tetragonal ZrMn2Si2 in I4/mmm, No. 139 | r2SCAN | mean Bader charge on zirconium atoms 1.61 e | mean Bader charge on manganese atoms 0.14 e | mean Bader charge on silicon atoms -0.94 e
CsTlPb in Cm | r2SCAN | mean Bader charge on cesium atoms 0.70 e | mean Bader charge on thallium atoms -0.29 e | mean Bader charge on lead atoms -0.41 e
monoclinic AgMgCr2O8 in C2/m, No. 12 | r2SCAN | mean Bader charge on silver atoms 1.15 e | mean Bader charge on magnesium atoms 1.78 e | mean Bader charge on chromium atoms 2.20 e | mean Bader charge on oxygen atoms -0.92 e
CsAgBi2O4 in C2/m | r2SCAN+rVV10 | mean Bader charge on cesium atoms 0.83 e | mean Bader charge on silver atoms 0.43 e | mean Bader charge on bismuth atoms 1.80 e | mean Bader charge on oxygen atoms -1.22 e
Y4AsP3 in Cmmm | r2SCAN | mean Bader charge on yttrium atoms 1.85 e | mean Bader charge on arsenic atoms -1.80 e | mean Bader charge on phosphorus atoms -1.87 e
tetragonal Bi2Se2Cl7 in P4/n, No. 85 | r2SCAN+rVV10 | mean Bader charge on bismuth atoms 1.76 e | mean Bader charge on selenium atoms 0.34 e | mean Bader charge on chlorine atoms -0.60 e
orthorhombic Ta2Pd8Al in Immm, No. 71 | r2SCAN | mean Bader charge on tantalum atoms 1.60 e | mean Bader charge on palladium atoms -0.65 e | mean Bader charge on aluminum atoms 1.97 e
ScMg4Pd15 in P4/mmm | r2SCAN | mean Bader charge on scandium atoms 1.67 e | mean Bader charge on magnesium atoms 1.62 e | mean Bader charge on palladium atoms -0.54 e
rhombohedral ordered HgTe0.75S0.25 in R3m, No. 160 | r2SCAN+rVV10 | mean Bader charge on mercury atoms 0.26 e | mean Bader charge on tellurium atoms -0.15 e | mean Bader charge on sulfur atoms -0.60 e
Ba3TiNb2O9 in P-3m1 | r2SCAN+U | mean Bader charge on barium atoms 1.57 e | mean Bader charge on titanium atoms 2.18 e | mean Bader charge on niobium atoms 2.58 e | mean Bader charge on oxygen atoms -1.34 e
hexagonal TiRhIn in P-62m, No. 189 | r2SCAN | mean Bader charge on titanium atoms 1.36 e | mean Bader charge on rhodium atoms -1.36 e | mean Bader charge on indium atoms 0.00 e
HfTi4Sn in P6/mmm | r2SCAN | mean Bader charge on hafnium atoms 0.26 e | mean Bader charge on titanium atoms 0.32 e | mean Bader charge on tin atoms -1.54 e
Ag5Sb in Amm2 | r2SCAN | mean Bader charge on silver atoms 0.00 e | mean Bader charge on antimony atoms -0.01 e
trigonal Ba2Mg12Sn7 in P-3, No. 147 | r2SCAN | mean Bader charge on barium atoms 1.25 e | mean Bader charge on magnesium atoms 1.47 e | mean Bader charge on tin atoms -2.88 e
tetragonal Ta2VRh in P4/mmm, No. 123 | r2SCAN | mean Bader charge on tantalum atoms 0.48 e | mean Bader charge on vanadium atoms 0.35 e | mean Bader charge on rhodium atoms -1.31 e
hexagonal Ta2SnB in P6_3/mmc, No. 194 | r2SCAN | mean Bader charge on tantalum atoms 1.22 e | mean Bader charge on tin atoms -0.66 e | mean Bader charge on boron atoms -1.78 e